Computed values

amorphous Mg50Si50 oxide / r2SCAN+rVV10 (remark: a learned potential made the glass) / specific heat capacity in the harmonic approximation at 100 K: 0.277 J/g·K / specific heat capacity in the harmonic approximation at 150 K: 0.454 J/g·K / specific heat capacity in the harmonic approximation at 200 K: 0.599 J/g·K / specific heat capacity in the harmonic approximation at 250 K: 0.715 J/g·K / specific heat capacity in the harmonic approximation at 300 K: 0.807 J/g·K / specific heat capacity in the harmonic approximation at 400 K: 0.939 J/g·K
amorphous Si–C–N–H (24 at.% Si, 46 at.% C, 11 at.% N and 19 at.% H, 2.777 g/cc) / r2SCAN+rVV10 (remark: a learned potential made the glass) / specific heat capacity in the harmonic approximation at 500 K: 1.16 J/g·K / specific heat capacity in the harmonic approximation at 600 K: 1.28 J/g·K